Simulation summary

harmonic transition-state theory on RPBE//rev-vdW-DF2 run on decomposition of adsorbed (CH3)2NNH2 to adsorbed N(CH3)2 and adsorbed NH2 on Mo(110) with 10.7 preadsorbed O atoms per nm², lateral cell area: 1.12 nm² (remark: the layer has a lower arrangement that the search missed; any barrier to entering the layer is left out) finished: base-10 logarithm of the reaction probability per incident gas molecule at 300 °C, if not blocked by the layer = -7.2
harmonic transition-state theory on r2SCAN+rVV10//rev-vdW-DF2 run on decomposition of surface-bound RuCl2(CO)3 to surface-bound RuCl(CO)3 and Cl on Ru(0001) with 15.7 coadsorbed Zn atoms per nm², lateral cell area: 1.02 nm² (remark: the same calculation in rev-vdW-DF2 missed its lab check on clean surfaces' barriers; may be too fast, as any rise to the separated fragments isn't counted) finished: log10 of the reaction probability per incident gas molecule at 300 °C = 0.0
harmonic transition-state theory on RPBE//rev-vdW-DF2 run on HCHO* → HCO* + H* on Cp-precovered Ir(111) (1.9 Cp/nm²), lateral cell area: 1.61 nm² (remark: the layer has a lower arrangement that the search missed; any barrier to entering the layer is left out; the saddle is mainly another motion than the bond's breaking) finished: base-10 logarithm of the reaction probability per incident gas molecule at 300 °C, if not blocked by the layer = -4.2
harmonic transition-state theory on RPBE//rev-vdW-DF2 run on the reaction Ni(CH2CHCH2)(Cp)* → Ni(CH2CHCH2)* + (Cp)* on Al/Ni-terminated NiAl(110) precovered with 10.7 H per nm², 0.94 nm² cell (remark: a lower path may have been missed; DFT didn't follow the whole path; may be too fast, as any rise to the separated fragments isn't counted) finished: base-10 logarithm of the reaction probability per incident gas molecule at 300 °C, if not blocked by the layer = -16.4
harmonic transition-state theory on RPBE//rev-vdW-DF2 run on reaction Al(CH3CH(CH2)CH3)3* → Al(CH3CH(CH2)CH3)2* + CH3CH(CH2)CH3* on Al-terminated RuAl(100) precovered with 2.5 (Cp) per nm², lateral cell area: 1.61 nm² (remark: may be too fast, as any rise to the separated fragments isn't counted) finished: base-10 logarithm of the reaction probability per incident gas molecule at 300 °C, if not blocked by the layer = -29.8
harmonic transition-state theory on rev-vdW-DF2 run on surface reaction RhCl(CO)2(ads) → RhCl(CO)(ads) + CO(ads) on NH-covered Rh(211) (7.5 NH per nm²), lateral cell area: 1.07 nm² (remark: this method missed its lab check on clean surfaces' barriers; the layer rearranges into a higher form than its reference, and a lower one may exist; may be too fast, as any rise to the separated fragments isn't counted) finished: base-10 logarithm of the reaction probability per incident gas molecule at 300 °C, if not blocked by the layer = 0.0
harmonic transition-state theory on RPBE//rev-vdW-DF2 run on the reaction H2* → 2 H* on Al-terminated γ-TiAl(110) precovered with 11.0 Cl per nm², 1.37 nm² cell (remark: the layer has a lower arrangement that the search missed; the barrier may be too high, as the path starts above the reactants' lowest state; the surface itself rearranges; counts from the reactant's rearranged layer; the top may be too high, as its layer is in a higher form than the reactant's; may include a further rebuilding of the surface; the layer is metastable; the saddle is mainly another motion than the bond's breaking) finished: base-10 logarithm of the reaction probability per incident gas molecule at 300 °C, if not blocked by the layer = -18.8
harmonic transition-state theory on r2SCAN+rVV10//rev-vdW-DF2 run on reaction SiH3N(CH3)2* → N(CH3)2* + SiH3* on Si-terminated MnP-type RhSi(011) (axes b < a < c) precovered with 3.8 CH2CHCH2 per nm², lateral cell area: 1.58 nm² (remark: the same calculation in rev-vdW-DF2 missed its lab check on clean surfaces' barriers; the layer has a lower arrangement that the search missed; the layer rearranges into a higher form than its reference, and a lower one may exist; any barrier to entering the layer is left out; only an estimate, as no saddle converged; may be too fast, as any rise to the separated fragments isn't counted) finished: base-10 logarithm of the reaction probability per incident gas molecule at 300 °C, if not blocked by the layer = -0.5
harmonic transition-state theory on optB88-vdW//rev-vdW-DF2 run on H loss from SiH3Cl* to give SiH2Cl* and H* on the Si-terminated (112) facet of tetragonal-phase MoSi2 already carrying 19.4 Mo adatoms per nm², lateral cell area: 1.24 nm² (remark: the same calculation in rev-vdW-DF2 missed its lab check on clean surfaces' barriers; the path may rise further; only an estimate, as no saddle converged) finished: log10 of the reaction probability per incident gas molecule at 300 °C = 0.0